Calculated properties

| compound | symmetry | system | theory | remark | surface energy σ [J m-2] |
|---|---|---|---|---|---|
| Sc2TaNbO8(010) | Cmmm, No. 65 | t_film = 6.9 Å | MACE-MPA-0 (machine-learned potential) | - | 0.4 |
| TiRhCoAl(110) | P4mm, No. 99 | t_film = 6.4 Å | GGA-PBEsol | - | 1.9 |
| Be2MnCo(110) | Fm-3m, No. 225 | t_film = 5.6 Å | optB88-vdW | doubtful: it includes the strain energy of another functional's geometry | 2.7 |
| CdAs | Pbca | (010) surface, 7.8 Å film | PET-OMat-S (machine-learned potential) | - | 0.4 |
| CuYOS | R3m | (11-20) surface, 5.7 Å film | SevenNet-0 (machine-learned potential) | - | 0.8 |
| lithium antimonide(11-20) | P63/mmc, No. 194 | t_film = 11.4 Å | DFT-LDA | - | 0.7 |
| D022 TaAl3 | I4/mmm | (100) surface, 11.5 Å film | EAM (force field) | - | 1.0 |
| LaScSi(100) | I4/mmm, No. 139 | t_film = 6.5 Å | WC | doubtful: it includes the strain energy of another functional's geometry | 1.4 |
| Cd2ZnS2Se(100) | I-4m2, No. 119 | t_film = 4.1 Å | r2SCAN+D4 | doubtful: it includes the strain energy of another functional's geometry | 0.4 |
| LaTiGe2(001) | Cmcm, No. 63 | t_film = 6.2 Å | DFT-LDA | doubtful: it includes the strain energy of another functional's geometry | 1.5 |
| Ni2Cu5(11-20) | R-3m, No. 166 | t_film = 6.3 Å | PET-OMat-S (machine-learned potential) | - | 1.9 |
| wurtzite gallium nitride(10-10) | P63mc, No. 186 | t_film = 11.2 Å | PET-MAD-S 1.6 (machine-learned potential) | - | 1.8 |
| rock-salt magnesium sulfide(001) | - | t_film = 10.4 Å | BLYP | - | 0.3 |
| GaVC2 | R3m | (11-20) surface, 9.9 Å film | DFT-LDA | doubtful: it includes the strain energy of another functional's geometry | 2.2 |
| nickel monoaluminide(001) | P213, No. 198 | t_film = 6.9 Å | MACE-MPA-0 (machine-learned potential) | - | 1.8 |
| MgZrN2(11-20) | R-3m, No. 166 | t_film = 4.8 Å | GGA-PBEsol | doubtful: it includes the strain energy of another functional's geometry | 3.1 |